Computed values

| Compound | Space group | System | Method | Remark | Result |
|---|---|---|---|---|---|
| Rb₂MgCl₂I₂ (100) surface | I4/mmm, No. 139 | 10.2 Å film | SevenNet-l3i5+D3(BJ) (machine-learned potential) | - | specific surface energy 0.26 J/m² |
| Li₂BaSiSSe₃ | Cm, No. 8 | tellurium incorporated on the sulfur sublattice, 1 in 8 | DFT-HSE06 | - | lattice parameter a 8.362 Å; b-axis lattice constant 9.759 Å; c-axis length 6.352 Å; mean separation between the doped site and its nearest neighbour (NN) 2.462 Å; atomic volume change ΔΩ/Ω0 1.172 % |
| Sr₂Ag₂In | C2/c, No. 15 | - | DFT-PBEsol | - | cell volume per atom 27.3 Å3/atom |
| W₆S₈Te₃Se | Cm, No. 8 | - | PET-OMat-S (machine-learned potential) | doubtful: it includes the strain energy of another functional's geometry | formation energy per atom -0.55 eV/atom |
| ZrTi₃Mo₄Ge₄ | Pm, No. 6 | - | PET-OMat-S (machine-learned potential) | - | cell volume per atom 16.4 Å3/atom |
| CaBi2O6 | P-31m | neutral O vacancy, 27-atom cell, from the pure elements | DFT-HSE06 | doubtful: it includes the strain energy of another functional's geometry | formation energy 1.53 eV |
| Nb₂TiGe₂ | P4/mbm, No. 127 | - | SevenNet-0 (machine-learned potential) | - | formation energy per atom -0.55 eV/atom |
| η-carbide-type Ti₃Cu₃O | - | - | vdW-DF-cx | - | density of states N(E) averaged over approximately EF ± 0.4 eV 0.899 states/eV per atom |
| Rb4KF5 | I4/mmm | (100) surface, 5.9 Å film | DFT-PBEsol | - | ionization potential (IP) 5.24 eV |
| Ca2AgZn3Sn4 | C222 | Ge substituting for Sn (site 2 of 3), 1 in 12 | DFT-PBEsol | - | density of states N(E) averaged over approximately EF ± 0.4 eV 0.253 states/eV per atom |
| Ti₂Cr₂C₃ (10-11) surface | R-3m, No. 166 | 7.6 Å film | DFT-r2SCAN | - | density of states N(E) averaged over approximately EF ± 0.2 eV 0.580 states/eV per atom; spin polarization around the Fermi energy 18.42 %; maximum local spin moment 1.658 Bohr magnetons |
| Sr₂Pd₄SnSb₃ | P-4m2, No. 115 | - | r2SCAN+SOC | - | density of states N(E) averaged over approximately EF ± 0.4 eV 0.459 states/eV per atom |
| TiSnPt2S8 | P3m1 | neutral Pt vacancy (site 1 of 2), 36-atom cell | optB88-vdW | doubtful: the moment doesn't fit the electron count, so bands are partly filled on this k-mesh | total spin moment per cell 2.748 Bohr magnetons; maximum local spin moment 0.486 Bohr magnetons |
| ScPb₂BiO₆ | P2₁/c, No. 14 | - | N12 | - | calculated direct gap Eg,dir 1.483 eV |
| Mg4SiGeO8 | P3m1 | - | r2SCAN-L | - | average electron effective mass 0.45 m_e |
| La₂PbO₅ | Pbam, No. 55 | - | HISS | - | hole effective mass (harmonic mean over directions) 1.572 m_e; Hill-averaged shear modulus GH 68.49 GPa; polycrystalline Young's modulus (Hill) 179.7 GPa; highest Gamma-point phonon wavenumber of the calculated cell 588.3 cm-1; Hill-averaged Poisson ratio 0.312; polycrystalline longitudinal sound velocity 5.443 km s⁻¹ |
| Sc₆C₂Bi₃ (101) surface | I4/mmm, No. 139 | 4.3 Å film | DFT-PBEsol | - | specific surface energy 1.03 J/m² |
| In₃P₂As | Pmm2, No. 25 | - | DFT-r2SCAN | - | average electron effective mass 0.05 m_e |
| V5Au | Cmmm | (100) surface, 6.5 Å film | DFT-PBEsol | - | specific surface energy 2.65 J/m² |
| ScIrBi | F-43m | neutral Sc-on-Ir antisite, 24-atom cell, from the pure elements | DFT-PBEsol | - | formation energy 2.09 eV |
| Ga₄Al₃N₇ | Cm, No. 8 | neutral vacant gallium site (site 4 of 4), 28-atom cell, from the pure elements | DFT-r2SCAN | - | formation energy 7.42 eV |
| FeCoNi₂ | P4/mmm, No. 123 | neutral vacant nickel site, 32-atom cell | DFT-r2SCAN | - | average outward displacement of the defect's nearest neighbors -0.028 Å; largest atomic shift in the host crystal 0.057 Å |
| NbW₃S₃Se₅ | Pm, No. 6 | nitrogen incorporated on the sulfur sublattice (site 2 of 3), 1 in 6 | DFT-HSE06 | doubtful: it includes the strain energy of another functional's geometry | substitution energy E_sub 1.94 eV |
| SrCaMgAsSb (100) surface | Cmc2₁, No. 36 | 6.7 Å film | DFT-r2SCAN | - | calculated direct gap Eg,dir 0.558 eV |